Simulation summary

| Compound | Space group | Functional | Result |
|---|---|---|---|
| MgZr2N | R3m | DFT (r2SCAN) | Zr 4d electron count per atom (filled states) 2.9; DOS-weighted average of E − EF over occupied Zr 4d states -2.26 eV; N 2p electron count per atom (filled states) 4.0; DOS-weighted average of E − EF over occupied N 2p states -5.34 eV |
| Sr2Mg6Ag3 | P-62m | DFT (r2SCAN) | Ag 4d electron count per atom (filled states) 9.9; DOS-weighted average of E − EF over occupied Ag 4d states -5.19 eV |
| Zr3ZnN | Pm-3m | DFT (r2SCAN) | Zr 4d electron count per atom (filled states) 3.0; DOS-weighted average of E − EF over occupied Zr 4d states -2.21 eV; Zn 3d electron count per atom (filled states) 9.9; DOS-weighted average of E − EF over occupied Zn 3d states -7.08 eV; N 2p electron count per atom (filled states) 4.1; DOS-weighted average of E − EF over occupied N 2p states -5.30 eV |
| Mg4GaSn3 | Pmm2 | DFT (r2SCAN) | Ga 4s electron count per atom (filled states) 1.5; DOS-weighted average of E − EF over occupied Ga 4s states -6.27 eV; Ga 4p electron count per atom (filled states) 2.9; DOS-weighted average of E − EF over occupied Ga 4p states -2.91 eV; Sn 5s electron count per atom (filled states) 1.6; DOS-weighted average of E − EF over occupied Sn 5s states -7.71 eV |
| Ba7Bi3N2 | Cmmm | r2SCAN+rVV10 | Ba 5p electron count per atom (filled states) 6.0; DOS-weighted average of E − EF over occupied Ba 5p states -13.40 eV; Bi 6s electron count per atom (filled states) 1.8; DOS-weighted average of E − EF over occupied Bi 6s states -9.50 eV; Bi 6p electron count per atom (filled states) 4.7; DOS-weighted average of E − EF over occupied Bi 6p states -1.03 eV |
| ZrNiRhCu | Pmmm | DFT (r2SCAN) | Zr 4d electron count per atom (filled states) 3.1; DOS-weighted average of E − EF over occupied Zr 4d states -3.78 eV; Ni 3d electron count per atom (filled states) 8.9; DOS-weighted average of E − EF over occupied Ni 3d states -2.42 eV; Rh 4d electron count per atom (filled states) 8.4; DOS-weighted average of E − EF over occupied Rh 4d states -3.52 eV |
| SrAgGe2 | P21/m | DFT (r2SCAN) | Ag 4d electron count per atom (filled states) 9.8; DOS-weighted average of E − EF over occupied Ag 4d states -5.31 eV; Ge 4s electron count per atom (filled states) 1.5; DOS-weighted average of E − EF over occupied Ge 4s states -8.71 eV; Ge 4p electron count per atom (filled states) 3.3; DOS-weighted average of E − EF over occupied Ge 4p states -2.94 eV |
| Sc2TaMn5B2 | P4/mbm | DFT (r2SCAN) | Sc 3d electron count per atom (filled states) 1.9; DOS-weighted average of E − EF over occupied Sc 3d states -2.00 eV; Ta 5d electron count per atom (filled states) 4.1; DOS-weighted average of E − EF over occupied Ta 5d states -2.29 eV; Mn 3d electron count per atom (filled states) 5.8; DOS-weighted average of E − EF over occupied Mn 3d states -2.36 eV |
| ScHfIrPt | F-43m | DFT (r2SCAN) | Sc 3d electron count per atom (filled states) 1.8; DOS-weighted average of E − EF over occupied Sc 3d states -3.29 eV; Hf 5d electron count per atom (filled states) 2.9; DOS-weighted average of E − EF over occupied Hf 5d states -3.56 eV; Ir 5d electron count per atom (filled states) 8.0; DOS-weighted average of E − EF over occupied Ir 5d states -3.28 eV |
| CdAsCl | P21/m | r2SCAN+rVV10 | Cl 3p electron count per atom (filled states) 5.7; centroid of the occupied Cl 3p PDOS (E_VBM = 0) -4.08 eV |
| RbKGeSe2S | C2/m | r2SCAN+rVV10 | Ge 4p electron count per atom (filled states) 2.2; Se 4p electron count per atom (filled states) 4.9; centroid of the occupied Se 4p PDOS (E_VBM = 0) -1.05 eV; S 3p electron count per atom (filled states) 4.7; centroid of the occupied S 3p PDOS (E_VBM = 0) -2.41 eV |
| Co6ZnGa5 | Cmmm | DFT (r2SCAN) | Ga 4p electron count per atom (filled states) 2.5; DOS-weighted average of E − EF over occupied Ga 4p states -4.54 eV |
| In2Te3 | P-3m1 | r2SCAN+rVV10 | In 5s electron count per atom (filled states) 1.2; DOS-weighted average of E − EF over occupied In 5s states -5.55 eV; In 5p electron count per atom (filled states) 1.8; Te 5s electron count per atom (filled states) 1.7; DOS-weighted average of E − EF over occupied Te 5s states -10.64 eV; Te 5p electron count per atom (filled states) 4.3 |
| La8In2Sn | Immm | DFT (r2SCAN) | La 5d electron count per atom (filled states) 2.2; DOS-weighted average of E − EF over occupied La 5d states -1.17 eV; La 4f electron count per atom (filled states) 0.1; DOS-weighted average of E − EF over occupied La 4f states -0.84 eV; In 5s electron count per atom (filled states) 1.2; DOS-weighted average of E − EF over occupied In 5s states -5.34 eV |
| SrY2In2 | P4/mbm | DFT (r2SCAN) | Y 4d electron count per atom (filled states) 2.0; DOS-weighted average of E − EF over occupied Y 4d states -1.36 eV; In 5s electron count per atom (filled states) 1.2; DOS-weighted average of E − EF over occupied In 5s states -5.55 eV; In 5p electron count per atom (filled states) 2.6; DOS-weighted average of E − EF over occupied In 5p states -1.61 eV |
| K3CaPu2O9 | Cm | r2SCAN+U | K 3p electron count per atom (filled states) 6.0; centroid of the occupied K 3p PDOS (E_VBM = 0) -12.34 eV; Pu 6d electron count per atom (filled states) 1.6; centroid of the occupied Pu 6d PDOS (E_VBM = 0) -3.69 eV; Pu 5f electron count per atom (filled states) 4.7; centroid of the occupied Pu 5f PDOS (E_VBM = 0) -2.46 eV |
| C12H44Cl6N6O4 | P-1 | r2SCAN+rVV10 | C 2p electron count per atom (filled states) 2.9; centroid of the occupied C 2p PDOS (E_VBM = 0) -5.12 eV; H 1s electron count per atom (filled states) 0.6; centroid of the occupied H 1s PDOS (E_VBM = 0) -5.60 eV; O 2p electron count per atom (filled states) 5.0; centroid of the occupied O 2p PDOS (E_VBM = 0) -3.51 eV |
| C10H12CuN2O8S2 | P21/c | r2SCAN+rVV10 | N 2p electron count per atom (filled states) 3.6; centroid of the occupied N 2p PDOS (E_VBM = 0) -5.10 eV; H 1s electron count per atom (filled states) 0.6; centroid of the occupied H 1s PDOS (E_VBM = 0) -6.50 eV; Cu 3d electron count per atom (filled states) 9.3; centroid of the occupied Cu 3d PDOS (E_VBM = 0) -1.85 eV |
| In5GaS7 | P21/m | DFT (r2SCAN) | In 5s electron count per atom (filled states) 1.0; centroid of the occupied In 5s PDOS (E_VBM = 0) -6.09 eV; In 5p electron count per atom (filled states) 1.5; Ga 4s electron count per atom (filled states) 1.9; centroid of the occupied Ga 4s PDOS (E_VBM = 0) -3.65 eV; Ga 4p electron count per atom (filled states) 0.9 |
| Sc2V4Zn3N3 | C2/c | DFT (r2SCAN) | Sc 3d electron count per atom (filled states) 1.9; DOS-weighted average of E − EF over occupied Sc 3d states -2.57 eV; V 3d electron count per atom (filled states) 3.8; DOS-weighted average of E − EF over occupied V 3d states -2.41 eV; Zn 3d electron count per atom (filled states) 9.9; DOS-weighted average of E − EF over occupied Zn 3d states -7.30 eV |
| LaRuC2 | Amm2 | DFT (r2SCAN) | C 2p electron count per atom (filled states) 3.1; DOS-weighted average of E − EF over occupied C 2p states -5.08 eV |
| Ra2ThS6 | P42/nmc | r2SCAN+rVV10 | Th 6d electron count per atom (filled states) 2.4; Th 5f electron count per atom (filled states) 0.7; centroid of the occupied Th 5f PDOS (E_VBM = 0) -1.45 eV; S 3p electron count per atom (filled states) 4.7; centroid of the occupied S 3p PDOS (E_VBM = 0) -2.28 eV |
| BaPtBr5 | C2/c | r2SCAN+rVV10 | Ba 5p electron count per atom (filled states) 6.0; DOS-weighted average of E − EF over occupied Ba 5p states -13.01 eV; Pt 5d electron count per atom (filled states) 8.5; DOS-weighted average of E − EF over occupied Pt 5d states -3.41 eV; Br 4p electron count per atom (filled states) 5.4; DOS-weighted average of E − EF over occupied Br 4p states -2.93 eV |
| CsMo3O9 | C2/m | r2SCAN+U | Cs 5p electron count per atom (filled states) 6.0; centroid of the occupied Cs 5p PDOS (E_VBM = 0) -7.35 eV; Mo 4d electron count per atom (filled states) 3.4; centroid of the occupied Mo 4d PDOS (E_VBM = 0) -5.42 eV; O 2p electron count per atom (filled states) 4.7; centroid of the occupied O 2p PDOS (E_VBM = 0) -4.06 eV |